When hexagonal SnGaRh₃Ca (P6̄m2) is calculated with DFT-r2SCAN, the density of states at the Fermi energy including spin-orbit interaction is 0.53 per eV per atom.
When monoclinic TlRbTe₅ (Cm) is calculated with r2SCAN+rVV10, the Rb 4p orbital occupancy per atom is 6.0, the barycentre of the filled part of the Rb 4p band referenced to the valence band edge Ev is -11.42 eV, the Tl 6s orbital occupancy per atom is 1.9, the barycentre of the filled part of the Tl 6s band referenced to the valence band edge Ev is -5.40 eV, the Tl 6p orbital occupancy per atom is 1.1 and the Te 5s orbital occupancy per atom is 1.9.
We ran DFT-r2SCAN on orthorhombic Pd₆Fe₂Ge (Fmmm) and found that its Ge 4p orbital occupancy per atom is 2.8 and its occupied Ge 4p band centre relative to EF is -4.58 eV.
We ran r2SCAN+U on Bi2CoO5 (C2/c) and found that its Bi 6s orbital occupancy per atom is 1.6, its barycentre of the filled part of the Bi 6s band referenced to the valence band edge Ev is -8.68 eV, its Bi 6p orbital occupancy per atom is 1.2, its barycentre of the filled part of the Bi 6p band referenced to the valence band edge Ev is -4.27 eV, its Co 3d orbital occupancy per atom is 6.8 and its barycentre of the filled part of the Co 3d band referenced to the valence band edge Ev is -4.74 eV.